DFT results

## O23 P6 Sb2 Te1 (No. 148)
r2SCAN+rVV10 results
mass density: 3.86 g cm⁻³
signed distance to the hull of all other phases (positive above): 49 meV/atom
E_coh per atom: 4.87 eV atom⁻¹

## Ag2 Al2 S1 Te3 (No. 5)
r2SCAN+rVV10 results
hydrogenic acceptor binding energy: 90.3 meV
acceptor Bohr radius: 8.3 Å
hydrogenic donor ionization energy E_D: 30.4 meV
effective Bohr radius of a hydrogenic donor: 25.7 Å
total (electronic + ionic) dielectric constant ε_0 for screening of a point charge: 9.2

## thallium(I) metaborate (No. 148)
r2SCAN results
flatness of the equilibrium crystal shape: 2.01
Wulff shape elongation: 1
formation energy of a 5 nm nanoparticle: -1.921 eV atom⁻¹

## Cl1 Fe1 O5 (No. 15), (110) slab
r2SCAN+U+rVV10 results
γ_surf: 0.23 J/m²

## Ag2 Fe1 S3 (No. 9)
r2SCAN results
mass density: 4.76 g cm⁻³
signed distance to the hull of all other phases (positive above): 84 meV/atom
E_coh per atom: 3.46 eV atom⁻¹
DOS at the Fermi level: 0.50 per eV per atom

## Mo8 O48 Rb8 Sb6 Te1 W1 (No. 5)
HSEsol results
maximum magnetic moment on an individual atom: 0.38 μB
saturation magnetisation μ_0M_s: 0.02 T

## In1 Mg2 Pd2 (No. 127), (201) slab
r2SCAN results
C adsorption energy (r2SCAN): 3.59 eV
CH3 adsorption energy (r2SCAN): 0.74 eV
difference in adsorption energy (C minus CH3) at the r2SCAN level: 2.84 eV

## CuAlGeSiP4 (I-4)
r2SCAN results
mass density: 3.45 g cm⁻³
signed distance to the hull of all other phases (positive above): 2 meV/atom
E_coh per atom: 4.05 eV atom⁻¹

## Au9 C16 Pd1 Pt2 Ta8 Ti12 (No. 164)
r2SCAN results
ΔE_f: -0.73 eV atom⁻¹

## KC3ON4H (No. 15), element: N
r2SCAN, with a core hole results
average N 1s binding energy (core-hole method): 397.18 eV
ΔE_B of N 1s (max − min over sites): 2.09 eV

## Al1 Nb1 Pt1 (No. 63), (113) slab
r2SCAN results
γ_surf: 2.17 J/m²

## Ba1 I3 In1 (No. 14)
HSE06 results
calculated smallest direct gap: 2.74 eV